First-principles data

Compound, Symmetry, Theory, Static relative permittivity
ScAlSe3, Cmc2_1, r2SCAN+rVV10, 11.2
Rb2PtTe2, Immm, r2SCAN+rVV10, 8.9